Computed values

Al₂Ga₂Ag₃ (C2/m) was studied in r2SCAN, where its interband contribution to ε2 at 0.5 eV equals 63, its interband contribution to ε2 at 0.75 eV equals 52, its interband contribution to ε2 at 1 eV equals 33, its interband contribution to ε2 at 1.25 eV equals 30, its interband contribution to ε2 at 1.5 eV equals 29 and its interband contribution to ε2 at 2 eV equals 29.

Within r2SCAN, ordered Sc₃In₀.₅Al₀.₅ (P4/mmm) is found to have an optical reflectivity R at 450 nm of 41 %, an optical reflectivity R at 550 nm of 54 %, an optical reflectivity R at 633 nm of 61 % and an optical reflectivity R at 650 nm of 60 %.

Within r2SCAN, Sr5Ir2Ga5 (C2/m) is found to have an iridium 5d occupation number per atom of 8.4, an iridium 5d band centre (filled states only, Fermi level at zero) of -2.44 eV, a gallium 4s occupation number per atom of 1.5, a gallium 4s band centre (filled states only, Fermi level at zero) of -6.15 eV, a gallium 4p occupation number per atom of 2.5 and a gallium 4p band centre (filled states only, Fermi level at zero) of -1.89 eV.

BiAu₂Sr₂P (P6̄m2) was studied in r²SCAN+rVV10, where its gold 5d occupation number per atom equals 9.7, its gold 5d band centre (filled states only, Fermi level at zero) equals -5.24 eV, its bismuth 6s occupation number per atom equals 1.8, its bismuth 6s band centre (filled states only, Fermi level at zero) equals -11.64 eV, its bismuth 6p occupation number per atom equals 4.4 and its bismuth 6p band centre (filled states only, Fermi level at zero) equals -3.02 eV.

Rb2CoBr2F2 (C2/m) was studied in r²SCAN+U+rVV10, where its opposite-spin valence band edge below the VBM equals 0.18 eV and its spin splitting between the conduction band edges equals 1.10 eV.

Within r2SCAN, In₃Au₂ (P6₃/mmc) is found to have an average volume of gold atoms by Bader partitioning of 25.7 Å^3 and an average volume of indium atoms by Bader partitioning of 21.5 Å^3.

Within r²SCAN+rVV10, Bi3SBr7 (P3m1) is found to have an electron mass m* in the basal (ab) plane of 0.34 m0 and an electron effective mass along [001] of 7.7 m0.

WRhPt2 (I-4m2) was studied in r2SCAN, where its unscreened intraband plasma energy equals 5.29 eV, its unscreened plasma energy (minimum over polarisation directions) equals 5.24 eV, its solar absorptance at zero transmittance equals 37 %, its T_vis of a 10 nm film equals 8 %, its bandwidth of hyperbolic dispersion equals 0.00 eV and its ⟨ε2^inter⟩ (800–2500 nm) equals 38.

Within r2SCAN, V₃Bi₃Sr₂O₁₄ (P1̄) is found to have an average volume of strontium atoms by Bader partitioning of 17.1 Å^3, an average volume of bismuth atoms by Bader partitioning of 19.1 Å^3, an average volume of vanadium atoms by Bader partitioning of 7.5 Å^3 and an average volume of oxygen atoms by Bader partitioning of 15.5 Å^3.

AlGa₃Pd₄Ca₂ (P4̄m2) was studied in r2SCAN, where its shear modulus of elasticity equals 23.0 GPa, its Young modulus equals 63.8 GPa, its Poisson's ratio σ equals 0.39, its theoretical density equals 6.62 g/cm³, its incompressibility K equals 93.9 GPa and its universal anisotropy index A^U equals 1.8.

C₁₂H₁₀CrO₆ (P2₁) was studied in r²SCAN with spin–orbit coupling, where its SOC-induced valence-band spin splitting equals 4 meV and its spin splitting of the conduction band equals 0.00 meV.

Ni₂Mg₃Si₃ (Cmcm) was studied in r2SCAN, where its ωp equals 4.75 eV, its square root of the mean-square Fermi velocity equals 6.20 ×10⁵ m/s, its product of resistivity and mean free path equals 14.2 ×10⁻¹⁶ Ω m², its smallest principal plasma frequency equals 4.03 eV, its max. plasma freq. equals 5.56 eV and its product of resistivity and electron mean free path along the most favourable axis equals 11.2 ×10⁻¹⁶ Ω m².